Calculated properties

formula  symmetry  case  method  remark  D(E) averaged from about 0.2 eV below to about 0.2 eV above EF [states/eV per atom]
tetragonal WSi2  I4/mmm  -  AM05  -  0.084
TeS3  Im-3m  (111) surface, 4.8 Å film  DFT-PBE  doubtful  0.092